{"compound": "reaction RuO(Cp)* → RuO* + (Cp)* on Ru(10-11)", "method": "harmonic transition-state theory on r2SCAN+rVV10//rev-vdW-DF2", "remark": "the same calculation in rev-vdW-DF2 missed its lab check on barriers; DFT didn't follow the whole path", "log10 of the forward rate constant in s⁻¹ (200 °C)": 5.0, "log10 of the forward rate constant in s⁻¹ (300 °C)": 6.4, "log10 of the forward rate constant in s⁻¹ (400 °C)": 7.3, "log10 of the backward rate constant in s⁻¹ (300 °C, per site at unit coverages)": 1.9}